Computed values

crystal, space group, case, theory, remark, calculated E_g [eV]
indium tin telluride (InSn2Te4), I-42d, -, DFT-PBEsol, -, 0.00
scandium zirconium phosphide (Sc5ZrP6), C2/m, "(010) surface plane, 11.1 Å film", DFT-HSE06, -, 0.00
Ir-Co-Pt compound IrCo2Pt, R-3m, -, PBEsol+DMFT, -, 0.00
titanium niobium silicide (TiNbSi4), C2/m, "(001) surface plane, 14.3 Å film", DFT-HSE06, -, 0.00
Sc4TiSb5, I4/mmm, "(110) surface, 11.5 Å film", DFT-HSE06, -, 0.00
magnesium vanadium chloride (MgV2Cl6), C2/m, "two-dimensional crystal, 2 layers", HSE12, not the ground state, 4.90
calcium hydride iodide, P4/nmm, -, HSE06+D3, -, 4.37
barium polonide(110) surface, Fm-3m, 10.0 Å film, DFT-HSE06, -, 2.10
lanthanum aluminum telluride (La6AlTe2), P-62m, "(10-10) surface plane, 14.9 Å film", DFT-HSE06, -, 0.00
MgS, I-43m, -, DFT-HSE06, -, 4.43
InGa3N2As2(11-20) surface, R3m, 3.6 Å film, HSE12s+SOC, -, 2.38
V4C3, R-3m, "(11-20) surface, 4.3 Å film", DFT-HSE06, -, 0.00